Mg3CuNi2In3 [P-62m] was studied in PBEsol, where its bulk modulus equals 82 GPa.